Calculated properties

1. Ru3W (space group P-6m2, No. 187): r2SCAN shear modulus of elasticity 145 GPa, modulus of elasticity 379 GPa